{"formula": "lithium tungstate-IV", "sg": "C2/c, no. 15", "xc": "r²SCAN", "hydrostatic pressure coefficient of the energy gap [meV/GPa]": 27.4, "calculated volumetric deformation potential of the energy gap [eV]": -2.16, "calculated direct-gap volume deformation potential aV [eV]": -2.38, "inverse volume compressibility [GPa]": 78.8}
{"formula": "SrCu4S3", "sg": "Cmcm, no. 63", "xc": "r²SCAN", "hydrostatic pressure coefficient of the energy gap [meV/GPa]": -43.7, "calculated volumetric deformation potential of the energy gap [eV]": 3.12, "calculated direct-gap volume deformation potential aV [eV]": 2.20, "inverse volume compressibility [GPa]": 71.5}
{"formula": "Co9FeO20", "sg": "P-1, no. 2", "xc": "r2SCAN+U+rVV10", "hydrostatic pressure coefficient of the energy gap [meV/GPa]": 3.5, "calculated volumetric deformation potential of the energy gap [eV]": -0.17, "d ln μ/d ln V of the magnetic moment μ": 0.30, "inverse volume compressibility [GPa]": 47.3}
{"formula": "SrBi6V4O20", "sg": "P-1, no. 2", "xc": "r²SCAN", "hydrostatic pressure coefficient of the energy gap [meV/GPa]": -66.8, "calculated volumetric deformation potential of the energy gap [eV]": 3.22, "calculated direct-gap volume deformation potential aV [eV]": 1.56, "inverse volume compressibility [GPa]": 48.3}
{"formula": "NiB2S4O16", "sg": "C2/c", "xc": "r2SCAN+U", "hydrostatic pressure coefficient of the energy gap [meV/GPa]": 80.5, "calculated volumetric deformation potential of the energy gap [eV]": -2.85, "calculated direct-gap volume deformation potential aV [eV]": -3.37, "d ln μ/d ln V of the magnetic moment μ": -0.03, "inverse volume compressibility [GPa]": 35.4}
{"formula": "tripotassium sodium diselenate (K3Na(SeO4)2)", "sg": "C2/c, no. 15", "xc": "r²SCAN", "hydrostatic pressure coefficient of the energy gap [meV/GPa]": 70.7, "calculated volumetric deformation potential of the energy gap [eV]": -2.38, "calculated direct-gap volume deformation potential aV [eV]": -2.36, "inverse volume compressibility [GPa]": 33.6}
{"formula": "Heusler Ru2CrGe", "xc": "r²SCAN", "hydrostatic pressure coefficient of the energy gap [meV/GPa]": 2.5, "calculated volumetric deformation potential of the energy gap [eV]": -0.63, "calculated direct-gap volume deformation potential aV [eV]": -0.85, "d ln μ/d ln V of the magnetic moment μ": 0.95, "inverse volume compressibility [GPa]": 252}
{"formula": "ZrSnSe3", "sg": "C2/m, no. 12", "xc": "r2SCAN+rVV10", "hydrostatic pressure coefficient of the energy gap [meV/GPa]": -107, "calculated volumetric deformation potential of the energy gap [eV]": 2.99, "calculated direct-gap volume deformation potential aV [eV]": 2.26, "inverse volume compressibility [GPa]": 28.0}
{"formula": "YMo2SbO9", "sg": "C2/c, no. 15", "xc": "r²SCAN", "hydrostatic pressure coefficient of the energy gap [meV/GPa]": -37.2, "calculated volumetric deformation potential of the energy gap [eV]": 1.89, "calculated direct-gap volume deformation potential aV [eV]": 1.98, "inverse volume compressibility [GPa]": 50.9}
{"formula": "Ni2HfGeO6", "sg": "R3, no. 146", "xc": "r2SCAN+U", "hydrostatic pressure coefficient of the energy gap [meV/GPa]": 5.5, "calculated volumetric deformation potential of the energy gap [eV]": -1.19, "calculated direct-gap volume deformation potential aV [eV]": -1.10, "d ln μ/d ln V of the magnetic moment μ": 0.09, "inverse volume compressibility [GPa]": 216}
{"formula": "Zr-umbite (K2ZrSi3O9·H2O)", "xc": "r²SCAN", "hydrostatic pressure coefficient of the energy gap [meV/GPa]": 93.4, "calculated volumetric deformation potential of the energy gap [eV]": -4.28, "calculated direct-gap volume deformation potential aV [eV]": -4.10, "inverse volume compressibility [GPa]": 45.8}
{"formula": "BaLa2Ti3O10", "sg": "Cmcm", "xc": "r²SCAN", "hydrostatic pressure coefficient of the energy gap [meV/GPa]": -3.3, "calculated volumetric deformation potential of the energy gap [eV]": 0.43, "calculated direct-gap volume deformation potential aV [eV]": 0.67, "inverse volume compressibility [GPa]": 132}
{"formula": "C3H9SBr", "sg": "P2_1/m, no. 11", "xc": "r2SCAN+rVV10", "hydrostatic pressure coefficient of the energy gap [meV/GPa]": -117, "calculated volumetric deformation potential of the energy gap [eV]": 1.28, "calculated direct-gap volume deformation potential aV [eV]": 0.88, "inverse volume compressibility [GPa]": 11.0}
{"formula": "CaAg2F4", "sg": "Cmmm, no. 65", "xc": "r²SCAN", "hydrostatic pressure coefficient of the energy gap [meV/GPa]": -91.1, "calculated volumetric deformation potential of the energy gap [eV]": 3.10, "calculated direct-gap volume deformation potential aV [eV]": 3.11, "inverse volume compressibility [GPa]": 34.0}
{"formula": "lanthanum tantalate (LaTaO4)", "sg": "P2/c, no. 13", "xc": "r²SCAN", "hydrostatic pressure coefficient of the energy gap [meV/GPa]": 7.4, "calculated volumetric deformation potential of the energy gap [eV]": -1.05, "calculated direct-gap volume deformation potential aV [eV]": -0.99, "inverse volume compressibility [GPa]": 142}
{"formula": "Sr2CaAl2P4", "sg": "C2/m, no. 12", "xc": "r²SCAN", "hydrostatic pressure coefficient of the energy gap [meV/GPa]": -52.8, "calculated volumetric deformation potential of the energy gap [eV]": 2.73, "calculated direct-gap volume deformation potential aV [eV]": 2.60, "inverse volume compressibility [GPa]": 51.8}